Simulation summary

Formula  Space group  System  Functional  Result
Sc4PdZnAl2  R-3m  neutral Al vacancy, 32-atom cell, from the pure elements  DFT-PBEsol  defect formation energy 1.47 eV
WAu  Pm-3m  (110) surface, 13.6 Å film  DFT-r2SCAN  calculated VBM–CBM gap 0.00 eV